Simulation summary

Q: What does HSE06 on r2SCAN geometries give for an O atom (bonded to 3 Ga and 1 Zn; 3.37 Å from the defect) at an O vacancy holding two H (charge 0; as two H on metals; the missing O was bonded to 2 Ga and 1 Zn; nearest metals Ga at 1.7 Å, Zn at 2.0 Å, Ga at 2.0 Å, Ga at 3.1 Å and In at 3.4 Å) in amorphous In-Ga-Zn oxide (In:Ga:Zn = 1:3:2) (remark: such values missed their lab check; a learned potential made the glass)?
A: The electric quadrupole coupling constant C_Q of the O-17 nucleus is -1.11 MHz.

Q: What does r2SCAN+rVV10 give for SiI4 adsorbed on bare W(110) (coverage 0.88 per nm², reacted: split into Si (on W) and 4 × I (on W), 4 I-Si bonds opened)?
A: The E_ads,nl (nonlocal dispersion part of the adsorption energy) is -1.25 eV.

Task: estimate the PBEsol on r2SCAN+rVV10 geometries result for a free-standing (-111) film of 3 cation layers cut from monoclinic (P21/c) HfO2 (in-plane lattice relaxed, with areas as cut, bare) (remark: not checked against measurements).
Answer: surface energy (mean of both faces) 1.13 J/m², relative energy ΔE referenced to monoclinic P21/c bulk 511.3 meV per cation and absolute difference in E_vac between the top and bottom surfaces 0.00 eV

Q: What does PBEsol on r2SCAN geometries give for an extra La atom in OSG (SiCOH) with a CH3:Si ratio of 1:3 (charge state 0, averaged over the lowest-energy site in each cell) (remark: not checked against measurements; the glass is a bond-switching model)?
A: The incorporation energy with respect to bulk La is 0.69 eV and the dissolution energy with respect to a free La atom is -4.05 eV.

Task: estimate the DD-PBE0 result for an interstitial O2 molecule in amorphous InGaZnO4 of low density (4.75 g/cm³) (at a site beside a void where it rests at charge 0 as a triplet O2 molecule, with O bonded to no metal, and O bonded to Zn at 2.45 Å) (remark: a learned potential made the glass; not checked against measurements, and a related check on crystals missed; one site in one model; includes a lasting rearrangement of the glass).
Answer: effective U of the defect 0.67 eV

Q: What does r2SCAN+rVV10//PBE0-D3(BJ) give for the gas-phase reaction Zr(CH3O)(MeCp)2(CH3) → Zr(CH3O)(MeCp)(CH3) + MeCp (remark: not checked against measurements)?
A: The molar enthalpy of reaction at 298 K is 369.5 kJ mol⁻¹.

Task: estimate the GGA-PBEsol result for an adsorbed Cu monomer on Ir(111) stretched biaxially by 1.5% (remark: the same calculation in r2SCAN+rVV10 missed its lab check on metal adatoms).
Answer: energy change on adsorbing an isolated atom on the surface (negative if bound) -3.627 eV

Q: What does ωB97M-V/SMD//B3LYP-D4 give for the second intermediate in the aqueous cleavage of the Si-O bond of SiF3-OSiH3 (a cluster model of SiO2) by F⁻ with NH4⁺ (3 further explicit waters, etchant at 1 mol/L, its parts already together, associative path; at this point: adduct)?
A: The Wiberg bond index (WBI) for the Si-O bond to the departing group is 0.55, the IAO net charge q(Si) of the central atom is 1.97 e and the IAO charge q(O) of the leaving atom is -1.02 e.

Task: estimate the CCSD(T)//ωB97X-D3(BJ) result for the reaction Sb(SiH3)3(g) + e⁻ → Sb(SiH3)2(g) + SiH3⁺(g) + 2e⁻ (remark: not checked against measurements).
Answer: minimum energy thermochemically required for the reaction at 0 K 10.59 eV

Task: estimate the optB88-vdW//rev-vdW-DF2 result for the reaction SiH* → H* + Si* on Ru(0001) precovered with 11.8 F per nm² (1.02 nm² cell) (remark: the same calculation in rev-vdW-DF2 missed its lab check on clean surfaces' barriers; only an estimate, as no saddle converged).
Answer: E_a of the reverse step, with the products adsorbed apart as the reference 0.35 eV and ΔΔE_TS (covered − clean, each vs. gas phase) 1.81 eV

Q: What does r2SCAN+rVV10//rev-vdW-DF2 give for the reaction CHC(O)CHO* → CHC(O)CO* + H* on Cu(111) (remark: the same calculation in rev-vdW-DF2 missed its lab check)?
A: The activation energy (E_a) relative to the adsorbed reactant state is 1.05 eV.

Task: estimate the transition-state theory on ωB97M-V//r2SCAN+rVV10 result for the reaction O-H* + Ru(EtCp)2 → O-Ru(EtCp)* + EtCpH (Ru(EtCp)2 = bis(ethylcyclopentadienyl)ruthenium) at a full inhibitor layer of butyltrihydroxysilane (bound by Si(nBu)(OH)3 → SiC4H11O3* + H*; 2.8 per nm²) on methylated amorphous SiO2 with 2.8 × 10¹⁴ Si-CH3/cm² and 1.4 × 10¹⁴ OH/cm² (SiOCH model) (10 Pa gas pressure, 1.45 nm² cell) (remark: not checked against measurements; a higher saddle may lie on the way; a lower path may exist; one patch of a glass that a learned potential made; the slab may have a lower form; with estimated vibrations).
Answer: log10(net TOF / s⁻¹) at 150 °C, without competing reactions -37.5, log10(net TOF / s⁻¹) at 250 °C, without competing reactions -30.6 and log10(net TOF / s⁻¹) at 350 °C, without competing reactions -25.9